4H-carborundum (P63mc, #186), Rh interstitial, 4H polytype, charge 0, spin 1/2, about C1 symmetry, nucleus: Si with 4 C at 1.85 to 2.03 Å and 1 Rh at 2.26 Å, 1.97 Å from the atom with the most spin by PBEsol on HSE06 geometries → net unpaired spin inside the atomic Voronoi polyhedron 0.009 electrons
monoclinic ZrO2 (P21/c), N on O's site next to Nb on Zr's site, charge -1, spin 1/2, on the O site with 4 Zr at a mean 2.21 Å, about C1 symmetry, nucleus: Zr with 6 O at 2.07 to 2.31 Å and 1 N at 2.19 Å, 3.34 Å from the atom with the most spin by r²SCAN on HSE06 geometries → net unpaired spin inside the atomic Voronoi polyhedron 0.019 electrons
diamond cubic Si (Fd-3m), Sn on Si's site next to interstitial Cu, charge 0, spin 1/2, about C2v symmetry, nucleus: Si with 4 Si at 2.34 to 2.36 Å, 4.77 Å from the atom with the most spin, mean of 2 alike by PBEsol on HSE06 geometries (remark: probably depends on the cell's size) → net unpaired spin inside the atomic Voronoi polyhedron 0.019 electrons
baddeleyite-type hafnium dioxide, Hf-site Lu complexed with the Cu interstitial, charge -1, spin 1/2, about C1 symmetry, nucleus: Lu with 7 O at 2.20 to 2.31 Å and 1 Cu at 2.64 Å, part of the defect, 2.64 Å from the atom with the most spin by HSE06 hybrid DFT (remark: this charge is never the stable one) → net unpaired spin inside the atomic Voronoi polyhedron 0.001 electrons, d-projected spin magnetization within the atom's PAW sphere 0.001 electrons
wurtzite aluminium nitride, Al-site Hf complexed with Al-site Y, charge 0, spin 1/2, about C1 symmetry, nucleus: Y with 5 N at 2.16 to 2.99 Å, part of the defect, 3.1 Å from the atom with the most spin by PBEsol on HSE06 geometries → net unpaired spin inside the atomic Voronoi polyhedron 0.200 electrons
zinc-blende GaP (F-43m), Sn on P's site, charge +1, spin 1, about C3v symmetry, nucleus: Ga with 3 P at 2.32 to 2.34 Å and 1 Sn at 2.64 Å, 2.64 Å from the atom with the most spin, mean of 3 alike by HSE06 hybrid DFT (remark: the ground state is unsure) → net unpaired spin inside the atomic Voronoi polyhedron 0.150 electrons, Ns↑ − Ns↓ in the atom's PAW sphere 0.002 electrons, p-projected spin magnetization within the atom's PAW sphere 0.109 electrons, d-projected spin magnetization within the atom's PAW sphere 0.021 electrons
zincblende indium(III) phosphide, In-site Au, charge +1, spin 3/2, about Td symmetry, nucleus: P with 4 In at 2.56 Å, 10.54 Å from the atom with the most spin, mean of 12 alike by PBEsol on HSE06 geometries (remark: the ground state is unsure; a mean over unlike nuclei or directions; not a gapped ground state in this method) → net unpaired spin inside the atomic Voronoi polyhedron 0.013 electrons
cubic gallium(III) arsenide, Ga-site B complexed with a missing Ga atom, charge -2, spin 1/2, about Cs symmetry, nucleus: Ga with 4 As at 2.45 to 2.49 Å, 6.1 Å from the atom with the most spin, mean of 2 alike by r²SCAN on HSE06 geometries → net unpaired spin inside the atomic Voronoi polyhedron 0.019 electrons